DFT results

| formula | symmetry | system | method | remark | surface energy [J/m2] | observed |
|---|---|---|---|---|---|---|
| BaCaO2(010) surface | Pnma, orthorhombic | 9.2 Å thick layer | r2SCAN+rVV10 | - | 1.2 | - |
| MgScZnIn | F-43m | (110) surface, 7.2 Å film | PET-OMat-S (machine-learned potential) | - | 0.7 | - |
| Ga2AlBAs4 | R3m | (11-20) surface, 7.7 Å film | SevenNet-0 (machine-learned potential) | - | 0.3 | - |
| (100)-oriented PtZn$_3$ surface | Pmmn, #59 | film thickness 4.4 Å | MACE-MPA-0 (machine-learned potential) | - | 0.8 | - |
| (010)-oriented Nb$_8$Fe surface | Fmmm, #69 | film thickness 9.7 Å | MEAM (force field) | - | 2.5 | - |
| Sc2Mn2Ga2C | C2/m | (100) surface, 4.3 Å film | MACE-MPA-0 (machine-learned potential) | - | 1.7 | - |
| WPt2Ni | I4/mmm | (100) surface, 9.5 Å film | DFT (LDA) | doubtful: it includes the strain energy of another functional's geometry | 3.3 | - |
| (100)-oriented Ag$_5$F$_3$Br$_2$ surface | C2/m, #12 | film thickness 20.6 Å | DFT-r2SCAN | - | 0.4 | - |
| (100)-oriented Cd$_4$ZnTe$_5$ surface | I$\bar{4}$, #82 | film thickness 10.1 Å | DFT (LDA) | doubtful: it includes the strain energy of another functional's geometry | 0.6 | - |
| (001)-oriented BiInO$_3$ surface | Pnma, #62 | film thickness 5.6 Å | DFT-PBEsol | - | 0.6 | - |
| (10$\bar{1}$0)-oriented Cs$_2$BiF$_6$ surface | P$\bar{3}$m1, #164 | film thickness 22.4 Å | DFT (LDA) | doubtful: it includes the strain energy of another functional's geometry | 0.2 | - |
| (010)-oriented NbRuP surface | Pnma, #62 | film thickness 7.4 Å | r2SCAN+SOC | doubtful: it includes the strain energy of another functional's geometry | 2.7 | - |
| ZrS2 | P21/m | (100) surface, 19.2 Å film | DFT (LDA) | doubtful: it includes the strain energy of another functional's geometry | 0.4 | - |
| (001)-oriented YFeO$_3$ orthoferrite surface | - | film thickness 5.1 Å | DFT-PBEsol | - | 1.2 | - |
| (111)-oriented A15 Cr surface | - | film thickness 4.2 Å | DFT-PBEsol | doubtful | 3.9 | Cr (bcc, Im-3m): mean surface energy 2.2 J/m² |
| (001)-oriented CaWF$_6$ surface | Fm$\bar{3}$m, #225 | film thickness 12.6 Å | TM | doubtful: it includes the strain energy of another functional's geometry | 0.3 | - |
| (101)-oriented Mg$_4$Pd$_5$Cu surface | P4/mmm, #123 | film thickness 12.3 Å | HSE12 | doubtful: it includes the strain energy of another functional's geometry | 1.5 | - |
| Cr3Al4 | I4/mmm | (100) surface, 7.5 Å film | PET-OMat-S (machine-learned potential) | - | 2.1 | - |
| (001)-oriented PbTe$_2$ surface | Pnnm, #58 | film thickness 11.8 Å | PET-OMat-S (machine-learned potential) | - | 0.2 | - |
| (100)-oriented Cu$_5$In surface | Cmmm, #65 | film thickness 3.8 Å | DFT-r2SCAN | - | 1.3 | - |
| (010)-oriented Mn$_2$Fe$_2$Co surface | Fmmm, #69 | film thickness 7.9 Å | DFT-r2SCAN | doubtful | 1.8 | - |
| ZnIn2SnSb4 | I-42m | (100) surface, 16.0 Å film | MS0 | doubtful: it includes the strain energy of another functional's geometry | 0.7 | - |
| (11$\bar{2}$0)-oriented ScVB$_4$ surface | P6/mmm, #191 | film thickness 9.1 Å | DFT-PBEsol | - | 3.6 | - |
| (110)-oriented Ca$_3$Mg$_2$Al surface | P4/mmm, #123 | film thickness 8.1 Å | DFT (LDA) | doubtful: it includes the strain energy of another functional's geometry | 0.7 | - |